r²SCAN gives KPrF4 in Pnma an n-type DOS effective mass of 1.5 m_0, a N_C (300 K) of 4.6e+19 per cm³, an energy of the next conduction band above the lowest one of 0.00 eV, a hole mass of 21 m_0, a density of states effective mass of holes of 23 m_0 and a VB effective density of states at room temperature of 2.7e+21 per cm³.
r²SCAN predicts that ZrCaAs in No. 139 has a L* of 66, a CIELAB red-green coordinate a* of -2, a yellowness (b*) of 6 and a C* value in CIELAB color space of 7.
r²SCAN gives PuSc₃Y₂S₆ in No. 12 a density of states at the Fermi energy including spin-orbit interaction of 0.48 per eV per atom.
r²SCAN gives NbTa₂O₆ in No. 136 a B/G of 2.21, a longitudinal acoustic velocity of 6.80 km/s, a v_t of 3.61 km/s, a mean sound speed of 4.04 km/s, a Debye temperature (Θ_D) of 527 K and a glass limit of κ_lat of 1.5 W/(m·K).
r²SCAN gives Ca3Zn3Ga in C2/m a partial DOS of Ca 3d states at E_F per eV and Ca atom of 0.61, a partial DOS of Zn 3d states at E_F per eV and Zn atom of 0.008, a partial DOS of Ga 4s states at E_F per eV and Ga atom of 0.023 and a partial DOS of Ga 4p states at E_F per eV and Ga atom of 0.59.
r2SCAN+rVV10 predicts that Sn₃Ag₂YSe₆ in No. 12 has an ε_2^inter(3 eV) of 17 and an ε_2^inter(5 eV) of 8.9.
r2SCAN+rVV10 predicts that Ag₅Br₄Cl₂ in No. 12 has a mean Bader basin volume V_Bader of Ag of 20.4 Å3, a mean Bader basin volume V_Bader of Br of 31.8 Å3 and a mean Bader basin volume V_Bader of Cl of 23.2 Å3.
r²SCAN gives Ga₄AuPt₃La₂ in No. 115 an ε_2^inter(3 eV) of 6.9 and an ε_2^inter(5 eV) of 7.5.
r²SCAN predicts that La2AcO4Br in P4/mmm has an E_form of -3.50 eV per atom.
r²SCAN predicts that SrPt in P63/mmc has an ε_1 at 633 nm of 0.67 and an ε_2 at 633 nm of 4.8.
r²SCAN predicts that IrMgB in No. 180 has a C11 of 311 GPa, a C12 of 129 GPa, a C13 of 114 GPa, a C33 of 414 GPa and a C44 of 53.5 GPa.
r²SCAN predicts that Cu₃NaF₆ in No. 65 has an E_form of -1.93 eV per atom.
r2SCAN+U gives V₂ZrMgO₆ in No. 1 a ΔE to next VB (same spin) of 0.04 eV.
r²SCAN predicts that WIrO₆ in No. 14 has a W-site V_zz of -1.30 ×10²¹ V/m² and an electric field gradient asymmetry η at the tungsten nucleus of 0.44.
r²SCAN gives MgPd8Sn2 in Immm a density of states at the Fermi energy including spin-orbit interaction of 0.33 per eV per atom.
r²SCAN predicts that Na3Er3TeS8 in R-3m has an in-plane (ab) hole effective mass of 0.76 m_0 and a m*_h,∥c of 4.4 m_0.
r²SCAN predicts that Ga₃MnBa in No. 221 has a Neel temperature of 1180 K, a T_MF of 1520 K, a Weiss temperature θ_W of -994 K, a magnon bandwidth W of 489 meV and a highest magnon speed of 190 km/s.
r2SCAN+rVV10 gives ZrAu₂RbCsTe₄ in No. 3 an atomic volume of 34.1 Å3/atom.
r²SCAN predicts that Ba4Hf3TiO12 in Amm2 has a mean atoms-in-molecules (AIM) charge on Ba of 1.58 e, a mean atoms-in-molecules (AIM) charge on Hf of 2.68 e, a mean atoms-in-molecules (AIM) charge on Ti of 2.28 e and a mean atoms-in-molecules (AIM) charge on O of -1.39 e.
r²SCAN gives FeTaSi₂ in No. 71 a partial DOS of Ta 5d states at E_F per eV and Ta atom of 0.49, a partial DOS of Fe 3d states at E_F per eV and Fe atom of 0.64 and a partial DOS of Si 3p states at E_F per eV and Si atom of 0.098.
r²SCAN gives C₁₄H₁₀N₂O₅Zn in No. 13 a r2SCAN E_g w/o SOC of 1.96 eV.
r²SCAN predicts that KCu₃O₁₀As₂ in No. 12 has an n-type DOS effective mass of 1.5 m_0, a N_C (300 K) of 4.6e+19 per cm³, an energy separation to the next conduction band of the same spin of 0.52 eV, an E_CBM(opposite spin) − E_CBM of 0.11 eV, a hole mass of 4.4 m_0 and a density of states effective mass of holes of 4.5 m_0.
r²SCAN predicts that SrScAu in P4/nmm has a Sc 3d orbital occupancy per atom of 1.9, a normalized first moment of the occupied Sc 3d projected density of states about E_F of -1.65 eV, an Au 5d orbital occupancy per atom of 9.6 and a normalized first moment of the occupied Au 5d projected density of states about E_F of -5.07 eV.
r²SCAN predicts that Sc₈CS₃ in No. 166 has a ħω_p of 2.00 eV, a √⟨v_F²⟩ of 2.53 ×10⁵ m/s, a ρλ of 35.1 ×10⁻¹⁶ Ω m², a smallest intraband plasma frequency of 1.67 eV, a maximum plasma frequency of 2.14 eV and a ρ × λ (best axis) of 32.1 ×10⁻¹⁶ Ω m².
r²SCAN predicts that Pt₂Ni₂La₃Ge₄ in No. 71 has an unscreened Drude ħω_p of 3.35 eV, a minimum unscreened plasma energy over polarizations of 2.59 eV, a lowest plasmon energy of 13.32 eV, an absorptance averaged over the solar spectrum in the opaque limit of 49 %, a light transmittance τ_v of a 10 nm layer of 39 % and a spectral width of the hyperbolic regime of 0.00 eV.
r²SCAN predicts that Ga₂CuIr₂NiTi₂ in No. 115 has a N(E_F) of 0.43 per eV per atom.
r2SCAN shifted to the HSE06 gap gives NaCdPO4 in Pnma a direct absorption onset at α = 1 μm⁻¹ of 5.96 eV, a calculated energy difference ΔE (absorption onset minus band gap) of 1.06 eV, a direct absorption onset at α = 10 μm⁻¹ of 6.68 eV, an α_direct at λ = 589 nm of 0.00 per μm and a theoretical maximum power conversion efficiency of a 0.5 μm thick solar cell from direct absorption of 0.0 %.
r2SCAN+U gives V₂AlGaO₆ in No. 146 a VB effective density of states at room temperature of 3.9e+20 per cm³, a ΔE to next VB (same spin) of 0.00 eV and an energy separation between the spin-up and spin-down valence-band maxima of 2.40 eV.
r²SCAN gives Ga₉Zn₂La₃ in No. 71 a Zn-site V_zz of -2.31 ×10²¹ V/m², an electric field gradient asymmetry η at the zinc nucleus of 0.52, a modulus of the zinc nuclear quadrupole coupling e²Qq/h of 6.80 MHz and a highest zero-field quadrupole resonance frequency of the Zn nuclei of 1.95 MHz.
HSE gives Rb2MgNp2Se6 in C2/m a calculated minimum direct band gap of 2.59 eV.
r2SCAN+rVV10 gives CuAsO₄ in No. 12 an in-plane electron effective mass of 2.5 m_0, an n-type DOS effective mass of 5.9 m_0, a N_C (300 K) of 3.6e+20 per cm³, an energy of the next conduction band above the lowest one of 4.45 eV, a hole mass of 3.1 m_0 and an in-plane hole effective mass m*_h,∥ of 2.8 m_0.
r²SCAN predicts that Pt₆Ni₆Y in No. 71 has a mean Bader basin volume V_Bader of Y of 13.2 Å3, a mean Bader basin volume V_Bader of Ni of 10.4 Å3 and a mean Bader basin volume V_Bader of Pt of 18.0 Å3.